DFT results

Calculations on the ligand transfer F* + Al(C2H5)3 → C2H5* + AlF(C2H5)2, which hands C2H5 to a top Zr atom (originally bonded to 5 F and 3 O) on F-terminated m-ZrO2(-111) (18.0 F nm⁻²) (lateral cell area of 1.33 nm²) with r2SCAN+rVV10 (remark: the starting site has a lower form; the surface is metastable, as it has a lower form) yield a Bader atomic charge of the reacting zirconium atom in the transition-state structure of 2.64 e, a Bader atomic charge of the reacting fluorine atom in the transition-state structure of -0.84 e, a Bader atomic charge of the reacting aluminum atom in the transition-state structure of 2.41 e and a Bader atomic charge of the reacting carbon atom in the transition-state structure of -0.43 e.
With r2SCAN+rVV10, we obtain for the ligand transfer F* + SiHCl(CH3)2 → H* + SiFCl(CH3)2, which hands H to a top Zr atom (originally bonded to 6 F) on (100) surface of β-ZrF4 (lateral cell area of 1.54 nm²) a Bader atomic charge of the reacting zirconium atom in the transition-state structure of 2.80 e, a Bader atomic charge of the reacting fluorine atom in the transition-state structure of -0.81 e, a Bader atomic charge of the reacting silicon atom in the transition-state structure of 2.96 e and a Bader atomic charge of the reacting hydrogen atom in the transition-state structure of -0.59 e.